## Ti2Nb3Mo2 (space group C2/m)
r2SCAN meta-GGA results
CIELAB lightness L*: 81
CIELAB red-green coordinate a*: 1
CIELAB b* (+ yellow, − blue): 2
CIELAB chroma C*: 2

## tetragonal Pd6PtBi (space group P4/mmm)
r2SCAN meta-GGA results
CIELAB lightness L*: 82
CIELAB red-green coordinate a*: 1
CIELAB b* (+ yellow, − blue): 2
CIELAB chroma C*: 2

## orthorhombic Sr2PdZn2 (space group Amm2)
r2SCAN meta-GGA results
CIELAB lightness L*: 83
CIELAB red-green coordinate a*: -3
CIELAB b* (+ yellow, − blue): 13
CIELAB chroma C*: 13

## cubic Sc6Mg2ON (space group Fm-3m)
r2SCAN meta-GGA results
CIELAB lightness L*: 75
CIELAB red-green coordinate a*: -2
CIELAB b* (+ yellow, − blue): 8
CIELAB chroma C*: 9

## hexagonal Zr2Fe3Ru (space group P63/mmc)
r2SCAN meta-GGA results
CIELAB lightness L*: 81
CIELAB red-green coordinate a*: 2
CIELAB b* (+ yellow, − blue): 2
CIELAB chroma C*: 3

## tetragonal Fe2NiB2 (space group P4/mbm)
r2SCAN meta-GGA results
CIELAB lightness L*: 77
CIELAB red-green coordinate a*: 1
CIELAB b* (+ yellow, − blue): -1
CIELAB chroma C*: 1

## monoclinic Hf2Zr2C3 (space group C2/m)
r2SCAN meta-GGA results
CIELAB lightness L*: 70
CIELAB red-green coordinate a*: 0.00
CIELAB b* (+ yellow, − blue): 1
CIELAB chroma C*: 1

## Sr3InGaSi2 (space group Imm2)
r2SCAN meta-GGA results
CIELAB lightness L*: 71
CIELAB red-green coordinate a*: -4
CIELAB b* (+ yellow, − blue): -2
CIELAB chroma C*: 4

## monoclinic Sc4GeAs2Se (space group P2/m)
r2SCAN meta-GGA results
CIELAB lightness L*: 70
CIELAB red-green coordinate a*: 1
CIELAB b* (+ yellow, − blue): 1
CIELAB chroma C*: 1

## tetragonal Mg15In4Al (space group P4/mmm)
r2SCAN meta-GGA results
CIELAB lightness L*: 92
CIELAB red-green coordinate a*: 1
CIELAB b* (+ yellow, − blue): -1
CIELAB chroma C*: 2

## tetragonal TiPtAu (space group P4/nmm)
r2SCAN meta-GGA results
CIELAB lightness L*: 78
CIELAB red-green coordinate a*: -2
CIELAB b* (+ yellow, − blue): 0.00
CIELAB chroma C*: 2

## hexagonal YCuSi (space group P63/mmc)
r2SCAN meta-GGA results
CIELAB lightness L*: 74
CIELAB red-green coordinate a*: 9
CIELAB b* (+ yellow, − blue): 22
CIELAB chroma C*: 24

## NbVPd2 (space group P4/mmm)
r2SCAN meta-GGA results
CIELAB lightness L*: 81
CIELAB red-green coordinate a*: 2
CIELAB b* (+ yellow, − blue): 5
CIELAB chroma C*: 5

## tetragonal YGa6Al (space group P4/mmm)
r2SCAN meta-GGA results
CIELAB lightness L*: 93
CIELAB red-green coordinate a*: 0.00
CIELAB b* (+ yellow, − blue): 0.00
CIELAB chroma C*: 1

## hexagonal NbNiGa (space group P-6m2)
r2SCAN meta-GGA results
CIELAB lightness L*: 80
CIELAB red-green coordinate a*: -2
CIELAB b* (+ yellow, − blue): 1
CIELAB chroma C*: 2

## rhombohedral Mg2ZrZn9 (space group R-3m)
r2SCAN meta-GGA results
CIELAB lightness L*: 82
CIELAB red-green coordinate a*: -1
CIELAB b* (+ yellow, − blue): -2
CIELAB chroma C*: 2